Computed values

wurtzite AlN with Zn on 12.5% of the cation sites and Zr on 12.5% of the cation sites, stress-free, one quasi-random Al36Zn6Zr6N48 cell
functional: r2SCAN+rVV10
static k value perpendicular to the c-axis at fixed strain: 9.45
clamped static relative permittivity along the c axis: 13.84

pristine NiSi(010) in the Pnma setting with b as the smallest lattice parameter, surface Si atom (bonded to 4 Ni and Si, and to N of the adsorbate; level with the adsorbate-free surface's top heavy atom) beside intact adsorbed NO, adsorbed at an areal density of 0.89/nm²
functional: r2SCAN+rVV10
remark: the thin slab distorts; the surface is metastable, as it has a lower form; at best metastable, as a reacted form is lower
shortest Si–Ni bond length: 2.26 Å
largest bonded Si–Ni distance: 2.37 Å
Si–Si bond length: 2.61 Å
d(Si–N_ads): 1.77 Å

amorphous InGaZnO4 cooled from the melt at 3 K/ps, O atom (bonded to 2 In, 1 Ga and 1 Zn; 3.02 Å from the defect) at an O vacancy holding one H (charge +1; as H on metal; the missing O was bonded to 2 In and 1 Ga; nearest metals Ga at 1.9 Å, In at 2.0 Å, In at 2.4 Å, Ga at 3.3 Å and Zn at 3.4 Å)
functional: r2SCAN
remark: not checked against measurements; a learned potential made the glass; without the cell's charged background, about 0.2 eV higher per unit of positive charge; with the core hole its sign may differ
O 1s XPS binding energy shift (initial-state approximation) referenced to the mean of all O sites in the defect-free film: 0.17 eV
initial-state chemical shift of the O 1s XPS binding energy from the same atom's defect-free value: 0.11 eV

3C-SiC [F-43m, No. 216], Fe-on-C substitution (Fe(C)), defect charge +2, 2S = 2, off-center Fe (vacancy-interstitial-like geometry), n_def = 1×10²⁰ cm⁻³, BTE-RTA at 300 K, phonon-carrier scattering not included
functional: HSE06 (partly with r2SCAN force constants) + T-matrix and Boltzmann transport
remark: the same calculation in r2SCAN missed its lab check on dopants that give free carriers; the defect's scattering is probably a little low; leaves out scattering by the defect's spin or reorientation; may not be converged in the phonon mesh; from a small supercell, whose images affect the defect strongly
cut-off frequency below which phonon modes account for 50% of the lattice heat conduction: 1.9 THz
phonon mean free path ℓ at which the normalised accumulated κ is 50%: 3800 nm

amorphous Si28B6P4O75 (BPSG, 3 B : 2 P : 14 Si), reaction Si-O + HF → Si-F + H-O of one molecule with one Si-O bond, single typical site: bond length 1.61 Å, Si under attack with 4 O neighbors, departing O with 2 Si neighbors and a bond angle of 137°
functional: r2SCAN+rVV10
remark: not checked against measurements; the glass is a bond-switching model
pre-reactive complex energy relative to the separated reactants (free molecule and empty glass): -0.31 eV

gaseous VCp2⁺, triplet, cation of: bis(cyclopentadienyl)vanadium
functional: r2SCAN-D4//ωB97X-D3(BJ)
remark: the singlet is spin-contaminated, so the true gap is probably about twice this
electronic energy difference (singlet minus triplet): 0.28 eV

Si vacancy near the interface of SiO2 on Si(001) under 1.5% biaxial tension, 2.1 Å into the Si from interface 1, at a site bonded to 4 Si
functional: HSE06
remark: one site in one model; the defect moves or rebonds away from this site
net spin moment of the cell at charge -2: 0.00 μB
smallest Si-Si interatomic distance across the vacant site (charge state -2): 2.43 Å

Si(001) surface with a 2×1 surface unit cell and Cl termination, reaction SiH2(g) + Cl* → SiH2Cl* (insertion in a surface bond) at a surface Ge atom next to Ge, 2.36 nm² simulation cell
functional: r2SCAN+rVV10
remark: not checked against measurements; a lower path may exist
barrier height referenced to the adsorbed state: 0.02 eV
activation energy for the back reaction: 1.47 eV

aqueous cleavage of the Sn-O bond of Sn(CH3)(OH)2-OSn(OH)2CH3 (a cluster model of a tin-oxo resist) by H2O2 (keeping its O-O bond), explicit solvation by 3 further H2O, 1 mol dm⁻³ etchant, mechanism in which the metal first coordinates the new ligand
functional: r2SCAN-D4/SMD//B3LYP-D4
remark: this method missed its lab check; the metal has fewer neighbors than in many solids, so may react far more easily than its film; the metal may hold too few waters; ωB97M-V's barriers on metals are below measured ones; forms with a further bridge, which can be much lower, were left out
Gibbs free energy barrier at 25 °C (largest rise from the reactants or any preceding minimum): 27.3 kJ/mol
log10 of the Eyring rate constant per bond (s⁻¹) at 25 °C and 1 M etchant: 8.0

the reaction PF* → F* + P* on Co(0001)
functional: rev-vdW-DF2
TS F···P distance (bond cleavage): 2.19 Å
TS imaginary mode frequency with a frozen slab (absolute value): 191 cm⁻¹
net QTAIM charge on the adsorbate in the transition state: -0.54 e
zero-point vibrational energy correction to the forward reaction barrier: -0.04 eV

one aluminum atom incorporated at the ruthenium lattice site 4.3 Å below the RuAl (100) surface terminated by aluminum
functional: rev-vdW-DF2
perpendicular height of aluminum measured from the outermost atoms of the clean surface: -4.28 Å
Al offset from the lattice site: 0.02 Å
nearest Al–Al distance for the Al atom: 2.71 Å
shortest Al–Ru distance: 2.85 Å
Bader charge on Al: 0.68 e
maximum relaxation distance of any host atom: 0.17 Å

the gas-phase abstraction SiHCl3 + NH2 → SiCl3 + NH3
functional: CCSD(T)//ωB97X-D3(BJ)
remark: the same calculation in ωB97M-V missed its lab check on activation energies
H(TS) − H(separated reactants) at 298 K on the doublet (S = 1/2) surface: 20.1 kJ/mol

gas-phase reaction TaF5 + HCOOH → Ta(HCOO)F4 + HF
functional: PW6B95-D3(BJ)//ωB97X-D3(BJ)
remark: the same calculation in ωB97M-V missed its lab check on activation energies; the saddle lies below the separated products
298 K activation enthalpy for the singlet channel measured from the separated-reactant asymptote: -10.4 kJ/mol

gaseous Te(OMe)2, name: dimethoxotellurium
functional: PBE0-D3(BJ)//ωB97X-D3(BJ)
remark: not checked against measurements
ionisation energy (vertical): 8.16 eV
adiabatic ionization potential: 7.87 eV
EA_adiab: 1.25 eV
anion vertical detachment energy: 2.62 eV

β-Ga2O3 [C2/m, No. 12], interstitial Mo atom (Mo(i))
functional: HSE06
remark: a lower state may be missing; this method missed its lab check on levels
zero-phonon line for hole capture in charge state +3: 2.82 eV
dFC (hole capture, initial charge state +3): 1.81 eV
average phonon energy for hole capture in charge state +3: 63 meV
ΔEb (classical, nonradiative hole capture, q = +3): 0.14 eV
peak photon energy emitted if hole capture by the +3 charge state is radiative: 1.01 eV
PL FWHM (300 K, hole capture, initial charge +3): 0.87 eV

HMe-amd adsorbed on Sc/Si-terminated ScSi(010) (axes c < a < b), HMe-amd: N,N'-dimethylacetamidine
functional: rev-vdW-DF2
remark: this method missed its lab check on binding energies; the program warned about an electronic state
adsorption free energy in the harmonic approximation at 200 °C and 10 Pa: -0.27 eV
adsorption free energy in the harmonic approximation at 300 °C and 10 Pa: 0.02 eV
adsorption free energy in the harmonic approximation at 400 °C and 10 Pa: 0.31 eV

MoSi2 [I4/mmm], off-center F on Mo's site
functional: PBEsol + defect scattering theory
remark: not checked against measurements; only the initial slope, as a whole at.% may add far less
orientationally averaged specific residual resistivity (dilute limit): 84.4 μΩ cm per at.%

gas-phase NiPr2 elimination from GaH2(NiPr2)⁻ yielding GaH2⁻
functional: ωB97M-V//ωB97X-D3(BJ)
remark: not checked against measurements; the ion is at best metastable
energy of dissociation at 0 K: 2.14 eV

amorphous Si3N4 with 4.3 NH2 and 4.3 NH per nm², reaction [C2H3O2]* + Hf(OiPr)4 → OiPr* + [C2H3O2]Hf(OiPr)3 (Hf(OiPr)4 = tetraisopropoxohafnium) at a full inhibitor layer of acetic acid (bound by AcOH + NH2* → C2H3O2* + NH3; 4.3 per nm²), 1.16 nm² cell
functional: ωB97M-V//r2SCAN+rVV10
remark: not checked against measurements; crowded by its periodic images; its edge-sharing tetrahedra may be unusually reactive; one patch of a glass that a learned potential made; the slab has a lower form
surface reaction barrier starting from the adsorbed state: 2.24 eV

bare Mo(110) surface, reaction Ru(EtCp)(NC4H4) → Ru(EtCp)* + NC4H4* (Ru(EtCp)(NC4H4) = (ethylcyclopentadienyl)(pyrrolyl)ruthenium), 10 Pa gas pressure, 1.12 nm² cell
functional: transition-state theory on optB88-vdW//r2SCAN+rVV10
remark: r2SCAN+rVV10 missed its lab check on sticking probabilities; a higher saddle may lie on the way; the adsorbed molecule has a nearly broken bond
decadic logarithm of the rate coefficient in s⁻¹ for reaction out of the adsorbed state at 250 °C: 9.3

gas-phase reaction AsH2(NiPr2) → AsH + HNiPr2
functional: transition-state theory on ωB97M(2)//PBE0-D3(BJ)
remark: not checked against measurements; the products need a change of spin
log10 of the high-pressure-limit rate constant in s⁻¹ at 200 °C: -6.0
log10 of the high-pressure-limit rate constant in s⁻¹ at 300 °C: -2.6
log10 of the high-pressure-limit rate constant in s⁻¹ at 400 °C: -0.2

a-InGaZnO (In:Ga:Zn = 2:1:1), In atom (bonded to 4 O and 1 H; to 5 O without the defect; 1.80 Å from the defect) at an O vacancy holding two H (charge +2; as one H on metal and a hydroxyl; the missing O was bonded to 1 In, 1 Ga and 2 Zn; nearest metals In at 1.8 Å, Zn at 2.0 Å, Zn at 2.2 Å, Ga at 2.4 Å and Zn at 3.6 Å)
functional: r2SCAN
remark: such values missed their lab check, which had only other elements; a learned potential made the glass
C_Q(¹¹⁵In): 106 MHz
asymmetry parameter of the nuclear quadrupole interaction: 0.64

H3PO4-promoted aqueous-phase hydrolysis of the Si-O linkage in the Si(OH)3-OSiF3 cluster representing SiO2, 1 M etchant, 3 more waters treated explicitly, associative channel
functional: ωB97M-V/SMD//B3LYP-D4
remark: this method missed its lab check; the change with temperature is unreliable
Gibbs free energy barrier at 80 °C (largest rise from the reactants or any preceding minimum): 91.7 kJ/mol
log10 of the Eyring rate constant per bond (s⁻¹) at 80 °C and 1 M etchant: -0.7
Gibbs free energy barrier at 160 °C (largest rise from the reactants or any preceding minimum): 110.9 kJ/mol
log10 of the Eyring rate constant per bond (s⁻¹) at 160 °C and 1 M etchant: -0.4

the aqueous oxidation of the Si-Si bond of SiH(SiH3)2-SiH3 (a cluster model of silicon) by peracetic acid with HF, 3 further explicit waters, etchant at 1 mol/L, its parts already together, one-step oxidation
functional: ωB97M-V/C-PCM//B3LYP-D4
remark: this method missed its lab check; the change with temperature is unreliable
log10 of the per-bond transition state theory rate in s⁻¹ at 80 °C with 1 M preformed etchant complex: -6.8